restructured C54 TiSi2(001) with 30.6 F nm⁻² adsorbed on the initially bare surface, 1.57 nm² cell
functional: r²SCAN+rVV10
remark: a rebuilt layer, which a real surface needn't reach
mean q_Bader(Si) before modification, lifted surface Si bonded to 3 added F atoms: -0.62 e
Si–Si distance prior to modification, averaged over the intact back bonds of a lifted surface Si that ends up bound to 3 added F: 2.316 Å
average length of the intact Si–Si back bonds after surface modification, for a lifted surface Si bonded to 3 added F: 2.339 Å

ZrN(100) slab, initially bare, with O surface coverage of 14.3 atoms per square nanometre, 0.84 nm² cell
functional: r²SCAN+rVV10
remark: a rebuilt layer, which a real surface needn't reach; the slab may be too thin
mean q_Bader(Zr) before modification, lifted surface Zr bonded to 4 added O atoms: 1.99 e
average Bader atomic charge after the modification, for lifted surface Zr bonded to 4 of the added O: 2.56 e
Zr–N bond length before modification, averaged over the intact back bonds of raised surface Zr bonded to 4 added O: 2.293 Å
average length of the remaining back bonds to N on the modified surface, for lifted surface Zr binding 4 added O: 2.262 Å

4H-SiC(0001) slab whose top Si atoms each carry one H, after adsorbing 12.2 H per nm², 0.98 nm² cell
functional: r²SCAN+rVV10
remark: a rebuilt layer, which a real surface needn't reach; on the hexagonally stacked one of this polytype's two terraces
mean q_Bader(C) before modification, lifted surface C bonded to 2 added H atoms: -2.89 e
average Bader atomic charge after the modification, for lifted surface C bonded to 2 of the added H: -0.77 e

HF-covered tetragonal SrTiO3(001), SrO-terminated, at 14.9 HF per nm², starting from the bare surface, 1.21 nm² cell
functional: r²SCAN+rVV10
remark: a rebuilt layer, which a real surface needn't reach
⟨q_Bader⟩ before modification, surface Ti sites taking up 1 added F: 2.32 e
post-modification mean Bader charge of surface Ti bound to 1 added F: 2.34 e
d_bb(Ti–O), mean over intact back bonds, before modification, surface Ti bonded to 1 added F: 1.957 Å
mean bond distance from surface Ti carrying 1 added F to its back-bonded O neighbours, intact bonds, after modification: 1.948 Å

initially bare GaN(10-10), after adsorbing 18.3 H per nm², 0.99 nm² cell
functional: r²SCAN+rVV10
remark: a rebuilt layer, which a real surface needn't reach
⟨q_Bader⟩ before modification, surface N sites taking up 1 added H: -1.61 e
post-modification mean Bader charge of surface N bound to 1 added H: -1.50 e
d_bb(N–Ga), mean over intact back bonds, before modification, surface N bonded to 1 added H: 1.879 Å
mean bond distance from surface N carrying 1 added H to its back-bonded Ga neighbours, intact bonds, after modification: 1.947 Å

originally bare (010) face of alpha-MoO3 with 3.1 oxygen atoms removed per square nanometer and 2 Cl put in place of each, 1.29 nm² cell
functional: r²SCAN+rVV10
remark: a rebuilt layer, which a real surface needn't reach; the slab may be too thin
mean q_Bader(Mo) before modification, lifted surface Mo bonded to 3 added Cl atoms: 2.80 e
average Bader atomic charge after the modification, for lifted surface Mo bonded to 3 of the added Cl: 2.57 e
Mo–O bond length before modification, averaged over the intact back bonds of raised surface Mo bonded to 3 added Cl: 2.180 Å
average length of the remaining back bonds to O on the modified surface, for lifted surface Mo binding 3 added Cl: 1.895 Å